Calculated properties

According to r2SCAN, the (110) surface of NaAgO (space group F-43m) (10.1 Å film) has a VBM depth below vacuum of 3.49 eV. At the LDA level, the (111) surface of L12 NiFe<sub>3</sub> (film 8.0 angstroms in thickness) shows a density of states within about 0.2 eV of the Fermi energy of 1.560 states/eV per atom, a spin polarisation in the vicinity of the Fermi level of -4.18 % and a largest atomic spin magnetic moment of 2.447 μ_B. According to LDA, the (001) surface of Ti<sub>2</sub>Ag intermetallic (space group I4/mmm, no. 139) (film 11.9 angstroms in thickness) has a surface energy per unit area of 3.06 J/m^2. According to PBEsol, GaBSb<sub>2</sub> (space group P3m1, no. 156) has a density of states within about 0.4 eV of the Fermi energy of 0.117 states/eV per atom. At the PBE level, the (010) surface of ZrTiSi<sub>2</sub> (zirconium titanium silicide) (space group Pmn2<sub>1</sub>, no. 31) (film 6.7 angstroms in thickness) shows an electron work function of 2.67 eV. At the LDA level, the (100) surface of Pb<sub>2</sub>SSe (space group Pmn2<sub>1</sub>, no. 31) (film 4.3 angstroms in thickness) shows a VBM depth below vacuum of 5.04 eV. At the LDA level, the (001) surface of YN (space group Fm-3m) (14.5 Å film) shows a surface energy per unit area of 1.24 J/m^2. According to PBE+D3, Ge2N2O (space group Cmc21) (remark: doubtful: it includes the strain energy of another functional's geometry) has a formation energy from the elements of -0.51 eV atom⁻¹. At the r2SCAN level, a neutral vacant As site (Va<sub>As</sub>) in chalcopyrite MgSiAs<sub>2</sub> (space group I-42d, no. 122) (periodic cell with 32 atoms) shows a net spin magnetisation per cell of 0.999 μ_B and a largest atomic spin magnetic moment of 0.115 μ_B. At the BLYP+D3(BJ) level, the (110) surface of zinc-blende ZnSe (film 8.0 angstroms in thickness) shows a VBM depth below vacuum of 5.53 eV. When it is measured, the ionisation energy is 6.82 eV ((110) face, photothreshold). According to PBEsol, Al<sub>2</sub>Sc<sub>2</sub>Bi<sub>3</sub>LaO<sub>12</sub> (space group P-4, no. 81) has a formation energy from the elements of -2.58 eV atom⁻¹. According to PBE+D3(BJ), Sb<sub>4</sub>AsTe<sub>4</sub>Br (space group Cm, no. 8) has a cell volume per atom of 30.1 Å³ per atom. According to rSCAN, Sb incorporated on the Si sublattice (Sb<sub>Si</sub>) (site 2 of 4) in Si<sub>6</sub>CGe<sub>5</sub> (space group Pmm2, no. 25) (1 in every 12 substituted) (remark: doubtful: it includes the strain energy of another functional's geometry) has a substitution energy of 0.14 eV. At the LDA level, Ga<sub>4</sub>AlP<sub>5</sub> (gallium aluminum phosphide) (space group R3m, no. 160) (remark: without LO-TO splitting) shows a highest Γ-point phonon frequency of 456 1/cm. At the PET-OMAD-S (machine-learned potential) level, the (110) surface of YSc<sub>2</sub>N<sub>3</sub> (yttrium scandium nitride) (space group I4/mmm, no. 139) (film 9.3 angstroms in thickness) shows a surface energy per unit area of 1.12 J/m^2. According to PBE, the (100) surface of Cd<sub>3</sub>F<sub>2</sub>Br<sub>4</sub> (space group I4/mmm, no. 139) (film 8.1 angstroms in thickness) has an average nearest-neighbour interatomic distance of 2.458 Å, a distance between the top and bottom atomic planes of the slab of 8.372 Å and a shortest interatomic distance d<sub>min</sub> of 2.130 Å. At the PBE level, a neutral Sc-on-Cd antisite in NaScHgCd (space group P4mm) (32-atom cell) shows a density of states within about 0.4 eV of the Fermi energy of 0.748 states/eV per atom. According to PBE, the (010) surface of TiMo<sub>2</sub> intermetallic (space group P2<sub>1</sub>/m, no. 11) (film 4.4 angstroms in thickness) (remark: doubtful: it includes the strain energy of another functional's geometry) has a surface energy per unit area of 2.62 J/m^2. At the r²SCAN+rVV10 level, the (100) surface of B19 IrMo (space group Pmma, no. 51) (film 13.4 angstroms in thickness) shows a density of states within about 0.2 eV of the Fermi energy of 0.729 states/eV per atom. According to RPBE, As incorporated on the Se sublattice (As<sub>Se</sub>) (site 4 of 10) in HgZn<sub>3</sub>Cd<sub>8</sub>S<sub>2</sub>Se<sub>10</sub> (space group P1, no. 1) (1 in every 10 substituted) (remark: doubtful: it includes the strain energy of another functional's geometry) has a substitution energy of 1.79 eV. According to HSE06, InGa<sub>2</sub>Al<sub>3</sub>P<sub>6</sub> (indium gallium aluminum phosphide) (space group Cm, no. 8) has a theoretical band gap E<sub>g</sub> of 2.21 eV. At the PBE level, the (010) surface of HfMoP<sub>2</sub> (hafnium molybdenum phosphide) (space group Imm2, no. 44) (film 6.8 angstroms in thickness) shows a density of states within about 0.2 eV of the Fermi energy of 0.670 states/eV per atom. According to PBE, GaIn<sub>5</sub>SbPAs<sub>4</sub> (space group Pm, no. 6) has a formation energy from the elements of -0.20 eV atom⁻¹. According to optB88-vdW, Sb incorporated on the Te sublattice (Sb<sub>Te</sub>) in Hf<sub>2</sub>SSe<sub>2</sub>Te (space group P3m1, no. 156) (1 in every 4 substituted) (remark: doubtful: the average over energy may be far from the value at the Fermi level itself, and can even change the other way) has a density of states within about 0.4 eV of the Fermi energy of 0.211 states/eV per atom. At the rVV10 level, Sn incorporated on the Sb sublattice (Sn<sub>Sb</sub>) in GaGe<sub>2</sub>SbTe<sub>5</sub> (space group P3m1, no. 156) (1 in every 4 substituted) shows a density of states within about 0.4 eV of the Fermi energy of 0.391 states/eV per atom. At the MACE-MPA-0 (machine-learned potential) level, the (001) surface of HfPtSi (hafnium platinum silicide) (space group Pnma, no. 62) (film 11.2 angstroms in thickness) shows a surface energy per unit area of 2.08 J/m^2. According to HSE06@PBE, the (0001) surface of beta-Si3N4 (space group P63/m) (4.4 Å film) has a theoretical band gap E<sub>g</sub> of 2.66 eV. Measurements on bulk Si3N4 (amorphous) find a band gap of 5.0 eV (298 K). According to PBEsol, the (010) surface of SnSiO<sub>4</sub> (space group Cmmm, no. 65) (film 9.8 angstroms in thickness) has an E<sub>vac</sub> − E<sub>CBM</sub> of 5.85 eV. According to LDA, HfSnO4 (space group Cmmm) has a theoretical minimum direct band gap of 2.474 eV. At the PBE level, YBiGa<sub>2</sub>O<sub>6</sub> (yttrium bismuth gallium oxide) (space group R3, no. 146) shows a mixing energy relative to BiGaO<sub>3</sub> and YGaO<sub>3</sub> in the R3c structure of 12.66 meV/atom and a harmonic average of the effective mass of holes over crystal directions of 1.931 m_0. According to LDA, the (001) surface of PbF<sub>2</sub> (lead fluoride) (space group P4<sub>1</sub>2<sub>1</sub>2, no. 92) (film 12.1 angstroms in thickness) (remark: doubtful: it includes the strain energy of another functional's geometry) has a surface energy per unit area of 0.44 J/m^2. At the PBE level, the (100) surface of LaIrNiAs<sub>2</sub> (lanthanum iridium nickel arsenide) (space group P4/nmm, no. 129) (film 6.5 angstroms in thickness) shows a theoretical band gap E<sub>g</sub> of 0.00 eV.